Simulation summary

At the HSE06 on r2SCAN geometries level, SnO2 (space group P42/mnm) with 3.12% of the Sn atoms replaced by Ta (8.6×10²⁰ cm⁻³) (periodic dopants in charge state q = 0, undoped lattice parameters from r2SCAN, w/o SOC) (remark: not checked against measurements) shows a mean energy of the lowest Ta d level in the conduction band (above the valence band edge) of 4.48 eV, a bottom of the lowest Ta d level in the conduction band (above the valence band edge) of 4.43 eV, a top of the lowest Ta d level in the conduction band (above the valence band edge) of 4.51 eV, a filling of the lowest Ta d level in the conduction band of 0.0 % and a share on Ta of the lowest Ta d level in the conduction band of 60 %.